DFT results

* N2H4* → NH2NH* + H* on Cp-precovered Ru(0001) (1.3 Cp/nm²), 1.59 nm² cell: rev-vdW-DF2 (remark: this method missed its lab check on clean surfaces' barriers) forward activation barrier from the adsorbed reactant 0.91 eV, reverse activation energy relative to the separately adsorbed products 1.69 eV
* SiHF* → SiF* + H* on Mo(321): RPBE//rev-vdW-DF2 forward activation barrier from the adsorbed reactant 0.01 eV
* the reaction RhO(acac)* → Rh(acac)* + O* on Rh(211), acac: acetylacetonate: optB88-vdW//rev-vdW-DF2 (remark: the same calculation in rev-vdW-DF2 missed its lab check) forward activation barrier from the adsorbed reactant 0.44 eV
* elementary step SiC* -> C* + Si* on the Ir(111) surface: rev-vdW-DF2 (remark: this method missed its lab check) forward activation barrier from the adsorbed reactant 0.21 eV